Mn3 O10 Sr4 (space group #64) / r²SCAN+U / theoretical density: 5.24 g/cc / formation energy ΔEcp relative to the most competing phases: 4 meV per atom
Ga4 Ge1 Te3 (space group #221) / r²SCAN+rVV10 / average volume per atom: 23.4 A^3/atom